Simulation summary

With LAK, we obtain for tetragonal Zn12Y (I4/mmm, No. 139) (r2SCAN-relaxed structure) an average Fermi velocity of 11.2 ×10⁵ m/s.
With r2SCAN with spin–orbit coupling, we obtain for hexagonal SnAgLu (P63mc, No. 186) (r2SCAN-relaxed structure) an average Fermi velocity of 6.16 ×10⁵ m/s.
With HSE06, we obtain for monoclinic Pt3Ta (P21/m, No. 11) (r²SCAN geometry, a < b < c setting) an average Fermi velocity of 5.09 ×10⁵ m/s.
Calculations on orthorhombic Al2Ca3Ge2 (Immm, No. 71) (r²SCAN geometry, a < b < c setting) with r2SCAN with spin–orbit coupling yield an average Fermi velocity of 5.33 ×10⁵ m/s.
Calculations on hexagonal InPd2La (P63/mmc, No. 194) (r2SCAN-relaxed structure) with PBEsol yield an average Fermi velocity of 6.23 ×10⁵ m/s.
Calculations on Li2AuBi (F-43m) (r2SCAN structure) with PBEsol (remark: the lattice has imaginary phonons at 295 K in one or more functionals) yield an average Fermi velocity of 9.32 ×10⁵ m/s.
With r2SCAN with spin–orbit coupling, we obtain for NiAs-type SnIr (r2SCAN-relaxed structure) an average Fermi velocity of 8.47 ×10⁵ m/s.
With r²SCAN, we obtain for orthorhombic Bi2Zr (Pnnm, No. 58) (DFT-r2SCAN optimised structure, c0 < a0 < b0) (remark: without dispersion, so weakly bound layers or chains may lie too far apart) an average Fermi velocity of 3.78 ×10⁵ m/s.
With LAK, we obtain for LaRh3B2 (P6/mmm) (r2SCAN structure) an average Fermi velocity of 5.67 ×10⁵ m/s.
With HSE06, we obtain for Zr2Ni12P7 (P-6) (r2SCAN structure) an average Fermi velocity of 3.18 ×10⁵ m/s.
With HSE06, we obtain for hexagonal Zn2Ta (P63/mmc, No. 194) (r2SCAN-relaxed structure) an average Fermi velocity of 5.04 ×10⁵ m/s.
Calculations on jacutingaite (Pt2HgSe3) (r2SCAN-relaxed structure) with LAK yield an average Fermi velocity of 5.34 ×10⁵ m/s.
With r2SCAN with spin–orbit coupling, we obtain for tetragonal Cu8BaP4 (I4/m, No. 87) (r2SCAN-relaxed structure) an average Fermi velocity of 4.89 ×10⁵ m/s.
Calculations on monoclinic La4B2CI5 (C2/m, No. 12) (r²SCAN geometry, b < c < a setting) with r²SCAN (remark: without dispersion, so weakly bound layers or chains may lie too far apart) yield an average Fermi velocity of 5.33 ×10⁵ m/s.
Calculations on orthorhombic InRhLu (Pnma, No. 62) (r2SCAN-relaxed structure, b < a < c) with HSE06 yield an average Fermi velocity of 6.41 ×10⁵ m/s.
Calculations on monoclinic Rh3Te4 (C2/m, No. 12) (r²SCAN geometry, b < c < a setting) with r2SCAN with spin–orbit coupling yield an average Fermi velocity of 4.78 ×10⁵ m/s.
With PBEsol, we obtain for tetragonal SnNi2Hf2 (P4/mbm, No. 127) (r2SCAN-relaxed structure) an average Fermi velocity of 4.87 ×10⁵ m/s.
Calculations on tetragonal Cu4CsSe3 (P4/mmm, No. 123) (r2SCAN-relaxed structure) with r2SCAN with spin–orbit coupling yield an average Fermi velocity of 2.93 ×10⁵ m/s.
Calculations on orthorhombic ReNbSi (Ima2, No. 46) (DFT-r2SCAN optimised structure, c0 < a0 < b0) with HSE06 yield an average Fermi velocity of 3.68 ×10⁵ m/s.
Calculations on hexagonal CdCaGe (P-62m, No. 189) (r2SCAN-relaxed structure) with PBEsol yield an average Fermi velocity of 4.60 ×10⁵ m/s.
With HSE06, we obtain for SnHf2C MAX phase (r2SCAN-relaxed structure) an average Fermi velocity of 9.01 ×10⁵ m/s.
With r2SCAN with spin–orbit coupling, we obtain for orthorhombic Ru3La2Ge5 (Ibam, No. 72) (DFT-r2SCAN optimised structure, c0 < a0 < b0) an average Fermi velocity of 3.40 ×10⁵ m/s.
With r²SCAN, we obtain for tetragonal Ir2BaB2 (I4/mmm, No. 139) (r2SCAN-relaxed structure) an average Fermi velocity of 5.86 ×10⁵ m/s.
With HSE06, we obtain for C15 Ni2La (r2SCAN-relaxed structure) an average Fermi velocity of 5.83 ×10⁵ m/s.